[DFT-PBEsol] L12 FeNi₃: mean spin polarisation of the phonon-limited current = 92 %, max. current spin polarization P_max over all directions (e–ph scattering only) = 92 %, magnitude of the mean phonon-limited current spin polarization = 92 %, electron-phonon resistivity at room temperature along the direction of highest conductivity = 2.05 μΩ·cm